With r2SCAN meta-GGA, we obtain for the Pd₂Ga/gallium nitride (101̄0) contact an areal energy density of the interface of 1.40 J/m^2.
With r2SCAN meta-GGA, we obtain for interfacial boron impurity on germanium lattice sites, TiGe₂(010) on Ge(001) (1.24×10¹⁴ per cm²) (remark: another sort of site lies lower; the contact is strongly strained; an idealized interface; this method failed its lab check) an energy for Ge-site substitution in the second TiGe₂ atomic layer with respect to the main interfacial site of 0.35 eV, a dopant energy on the Ge sublattice deep inside TiGe₂, relative to the primary interface site of 1.62 eV and a ΔE (main interface site → interstitial site in bulk TiGe₂) of 1.18 eV.
With r2SCAN+rVV10, we obtain for a marcasite-type nickel diantimonide (010)/β-Ag₂MoO₄ (110) stack (remark: this method failed a lab check: work of separation) a work per unit area to separate the interface into two free surfaces of 1.15 J/m^2.
Calculations on rhombohedral cadmium chloride (0001) deposited on trigonal CaCd₂As₂ (0001) with r2SCAN+rVV10 with HSE06 band edges yield a band offset VBM(CdCl₂) − VBM(CaCd₂As₂) of -4.74 eV and a band offset CBM(CdCl₂) − CBM(CaCd₂As₂) of -0.79 eV.
Calculations on tetragonal barium titanate (100) deposited on trigonal lanthanum oxide (0001) with r2SCAN+rVV10 with HSE06 band edges yield a band offset VBM(BaTiO₃) − VBM(La₂O₃) of -0.24 eV and a band offset CBM(BaTiO₃) − CBM(La₂O₃) of -2.23 eV.
Calculations on gallium (010) deposited on magnesium orthosilicate (100) with r2SCAN+rVV10 (remark: this method failed a lab check: a work of adhesion's change between two substrates) yield a reversible work per unit area to separate the interface into two free surfaces of 0.79 J/m^2, a work of adhesion (limited to the metal's work of cohesion) of 0.79 J/m^2 and a Young's contact angle of 114 deg.
Calculations on a film of a-HfO₂ on In₂AsP with r2SCAN meta-GGA (remark: a learned potential made the glass; this method failed its lab check) yield a mass density of the insulator of 8.912 g/cm³ and a high-frequency dielectric constant of the insulator of 4.128.
Calculations on a bcc niobium (110) contact on tetragonal barium tritelluride (100) with r2SCAN+rVV10 with HSE06 band edges (remark: this method failed a lab check: a barrier's change between two metals on one substrate) yield an n-SBH of 1.06 eV and a p-SBH of 0.32 eV.
Calculations on a rhombohedral trinickel diselenide (101̄1) contact on rhombohedral cuprous ferrite (011̄2) with r2SCAN+rVV10 with HSE06 band edges (remark: this method failed a lab check: a barrier's change between two metals on one substrate) yield an n-SBH of 0.72 eV and a p-SBH of 1.00 eV.
With r2SCAN meta-GGA, we obtain for interfacial antimony impurity on silicon lattice sites, IrSi(001) on Si(111) (1.3×10¹⁴ per cm²) (remark: the contact is strongly strained; the reference site may not be converged; an idealized interface; this method failed its lab check) an E(impurity at interface) − E(impurity in bulk Si) of -0.80 eV, an interfacial segregation energy relative to bulk IrSi of -0.55 eV and a partitioning energy (bulk IrSi minus bulk Si) of -0.25 eV.
Calculations on CoAl(110) on MoSi2(101) (molybdenum disilicide structure) with r2SCAN+rVV10 yield a reversible work per unit area to separate the interface into two free surfaces of 4.11 J/m^2, a work of adhesion (limited to the metal's work of cohesion) of 4.11 J/m^2, a Young's contact angle of 57 deg and a vertical distance across the interface of 1.79 angstrom.
With r2SCAN+rVV10, we obtain for a hexagonal Nb₃Te₄ (112̄0)/delafossite PtCoO₂ (0001) stack a work per unit area to separate the interface into two free surfaces of 3.14 J/m^2, a closest atomic contact across the interface of 2.41 angstrom and a contact potential difference (CPD) of -0.59 eV.
Calculations on Fm-3m GeTe(100) on R-3 CaPdF6(11-20) with r2SCAN+rVV10 yield a work per unit area to separate the interface into two free surfaces of 1.18 J/m^2, a closest atomic contact across the interface of 1.81 angstrom and an interface dipole barrier of -2.60 eV.
With r2SCAN with hybrid band edges, we obtain for a film of a-In₀.₈Hf₀.₂O₁.₆ on 4H-SiC (remark: a learned potential made the glass) a band offset VBM(4H-SiC) − VBM(In₀.₈Hf₀.₂O₁.₆) of 2.167 eV.
Calculations on magnesium (0001) deposited on B-terminated vanadium diboride (0001) with r2SCAN+rVV10 yield a reversible work per unit area to separate the interface into two free surfaces of 3.08 J/m^2, a work of adhesion (limited to the metal's work of cohesion) of 1.33 J/m^2, a Young's contact angle of 0 deg and a vertical distance across the interface of 1.77 angstrom.
Calculations on VAu2 on 6H-SiC(0001) with r2SCAN with HSE06 band edges (remark: this method failed its lab check) yield an n-SBH of 1.39 eV and a p-SBH of 1.52 eV.